According to r2SCAN, CuAl [#123] has a minimum copper–aluminum bond distance d_min of 2.57 Å. At the r2SCAN+rVV10 level, Sr2Zn2Sb3 [#12] shows a mean net atomic charge of Sr from Bader analysis of 1.40 e, a mean net atomic charge of Zn from Bader analysis of 0.28 e and a mean net atomic charge of Sb from Bader analysis of -1.12 e. At the r2SCAN level, AgGaSn2 [#123] shows a plasma frequency ωp of 8.44 eV, a Fermi-surface rms average of vF of 12.6 ×10⁵ m/s, an electrical resistivity times electron MFP of 9.19 ×10⁻¹⁶ Ω m², an ωp,min of 6.62 eV, a maximum Drude plasma frequency of 9.21 eV and a resistivity–mean free path product along the best axis of 7.89 ×10⁻¹⁶ Ω m². According to r2SCAN+rVV10, C6H4N2O10Zn [#15] has a ⟨V_Bader⟩(Zn) of 9.0 Å³, a ⟨V_Bader⟩(C) of 7.0 Å³, a ⟨V_Bader⟩(O) of 14.9 Å³, a ⟨V_Bader⟩(N) of 6.6 Å³ and a ⟨V_Bader⟩(H) of 1.8 Å³. According to r2SCAN+rVV10 shifted to the HSE06 gap, C19H15N2P [#2] has a refractive index in the long-wavelength limit of 1.84, a high-frequency dielectric constant of 3.39, a 589 nm refractive index of 1.91, an optical birefringence (λ → ∞) of 0.177, a birefringence at 589 nm of 0.199 and an Abbe number (νd) of 17. According to r2SCAN, Zr6BBi2 [P-62m] has a reflectance dip wavelength of 480 nm and a dip reflectivity R_dip of 38 %. At the r2SCAN level, Ti8SnBi2 [#12] shows an occupation n_6s per Bi atom of 1.6, a DOS-weighted average of E − EF over occupied Bi 6s states of -12.02 eV, an occupation n_6p per Bi atom of 3.8 and a DOS-weighted average of E − EF over occupied Bi 6p states of -3.83 eV. At the r2SCAN level, Pb3O(OH)2I2 [#12] shows a minimum oxygen–hydrogen bond distance d_min of 0.97 Å, a minimum lead–oxygen bond distance d_min of 2.34 Å and a minimum lead–iodine bond distance d_min of 3.23 Å. According to r2SCAN, TaRuZn [#63] has a mean net atomic charge of Ta from Bader analysis of 1.29 e, a mean net atomic charge of Ru from Bader analysis of -1.34 e and a mean net atomic charge of Zn from Bader analysis of 0.05 e. At the r2SCAN level, Ca3AlO [#221] shows a 450 nm reflectance of 43 %, a 550 nm reflectance of 30 %, a 633 nm reflectance of 26 % and a 650 nm reflectance of 26 %. According to r2SCAN+U, NaIn2UI6 [R3] has an electric field gradient Vzz at Na of 0.103 ×10²¹ V/m², a quadrupole asymmetry parameter for sodium of 0.00, an absolute value of the nuclear quadrupole coupling constant of sodium of 0.258 MHz and a highest ν_NQR(Na) of 0.129 MHz. At the r2SCAN level, Mn2Pd9Au [P4/mmm] shows a density of states at the Fermi level with spin-orbit coupling of 0.84 per eV per atom. According to r2SCAN+rVV10, C9H4MnN2O4 [P21/c] has a ΔEf of -0.50 eV per atom. According to r2SCAN, IrPtZn2 [P4/mmm] has a minimum iridium–zinc bond distance d_min of 2.62 Å and a minimum platinum–zinc bond distance d_min of 2.62 Å. According to r2SCAN, the 193Ir Mössbauer spectrum of La6RhIr2Pd [R3] has an average isomer shift relative to Ir metal of 3.50 mm/s. According to r2SCAN+rVV10, CsZnCmS3 [#63] has an electron effective mass me* along the a direction of 0.61 m0, an electron effective mass along the b axis of 2.4 m0 and an electron effective mass along the c axis of 2.5 m0.